Computed values

Formula, Symmetry, Theory, Lowest optical phonon frequency at Γ (imaginary shown as negative) [cm⁻¹]
La3CuO6, No. 10, MACE-MPA-0+D3(BJ) (machine-learned potential), 72.99